Calculated properties

otherwise H-covered 4H-SiC(11-20), band of the bend of SiH bonded to three C (the highest in wavenumber of 3 such; one mode per cell) at the reacting site after the step SiH4(g) → SiH3* + H* (at two bonded surface atoms (bare Si and bare C)), 1.1 nm² cell by GGA-PBEsol (remark: not checked against measurements; the product may have lower forms) => I_IR per cell (E ⊥ surface) 71 km/mol
clean (-111) surface of HfO2 in the monoclinic phase, band of the symmetric N-C stretch of CH3 bonded to N (mixed with the rock of CH3 bonded to N; one mode per cell) at the reacting site after the step SiMe3(NMe2) → SiMe3* + NMe2*, supercell cross-section 1.3 nm² by r2SCAN+rVV10 (remark: not checked against measurements; the product may have lower forms) => I_IR per cell (E ⊥ surface) 0.9 km/mol
a-SiO2 with 4.1 surface OH sites per nm², band of the bend of OH bonded to Si (mixed with the Si-O stretch of OH bonded to Si; the lower in wavenumber of 2 such; 2 modes per cell) at the reacting site before the step O-H* + O-HfCl3* → (O)2HfCl2* + HCl (earlier: HfCl4 binds at O-H and loses Cl as HCl), supercell cross-section 1.5 nm² by r2SCAN+rVV10 (remark: not checked against measurements; one small patch, and a learned potential made the glass) => I_IR per cell (E ⊥ surface) 16 km/mol
hydrogen-terminated germanium (100)-(2×1) with one hydrogen atom at each end of every dimer, band of the antisymmetric deformation of CH3 bonded to Si (6 modes per cell) at the reacting site after the step Ge-H* + SiMe3(NMe2) → Ge-SiMe3* + HNMe2, supercell cross-section 1.3 nm² by rev-vdW-DF2 (remark: not checked against measurements; the product may have lower forms) => I_IR per cell (E ⊥ surface) 6.3 km/mol
β-phase Si3N4 (0001) surface with areal densities of 6.0 NH2/nm² and 6.0 NH/nm², band of the wag of NH2 bonded to Hf and Si (mixed with the Si-N stretch of NH2 bonded to Hf and Si; the lower in wavenumber of 2 such; one mode per cell) at the reacting site after the step N-H* + Hf(OMe)4 → N-Hf(OMe)3* + MeOH, supercell cross-section 1.5 nm² by rev-vdW-DF2 (remark: not checked against measurements; the product may have lower forms) => I_IR per cell (E ⊥ surface) 2.6 km/mol
NH2/H-terminated AlN(10-10) (one NH2 on each surface Al, one H on each surface N), band of the bend of NH bonded to three Al (the 3rd highest in wavenumber of 4 such; one mode per cell) at the reacting site after the step N-H* + SiMe3(NMe2) → N-SiMe3* + HNMe2, supercell cross-section 0.9 nm² by GGA-PBEsol (remark: not checked against measurements; the product may have lower forms; rough, from few k-points) => in-plane infrared intensity I_x + I_y per cell 130 km/mol
hydrogen-terminated Si(001) 2×1 surface, band of the Si-H stretch of SiH2 bonded to two Si (the lower in wavenumber of 2 such; one mode per cell) at the reacting site before the step H* + H* → H2(g) (with one atom from each of two neighbouring top atoms that aren't dimerised (SiH-H and GeH-H); each site atom also has an outer H), supercell cross-section 2.4 nm² by rev-vdW-DF2 (remark: not checked against measurements) => I_IR per cell (E ⊥ surface) 4.5 km/mol
a-Al2O3 with 7.2 surface OH sites per nm², band of the antisymmetric Si-C stretch of CH3 bonded to Si (mixed with the rock of CH3 bonded to Si; 2 modes per cell) at the reacting site after the step O-H* + SiMe3(NMe2) → O-SiMe3* + HNMe2, supercell cross-section 1.1 nm² by GGA-PBEsol (remark: not checked against measurements; one small patch, and a learned potential made the glass; the product may have lower forms; rough, from few k-points) => in-plane infrared intensity I_x + I_y per cell 5.1 km/mol